Within AM05, Si substituting for As in Y5As3 (space group P-31m) (1 in 18) is found to have a density of states within about 0.4 eV of the Fermi energy of 0.729 states/eV per atom. Within OFR2, Hf8Ni6CuAu (space group Cm) is found to have a density of states within about 0.4 eV of the Fermi energy of 0.713 states/eV per atom. Within BLYP, ZrTi4N2 (space group R-3m) is found to have a density of states within about 0.4 eV of the Fermi energy of 0.942 states/eV per atom. PtCu6 (space group R-3) was studied in PBEsol, where its density of states within about 0.4 eV of the Fermi energy equals 0.332 states/eV per atom.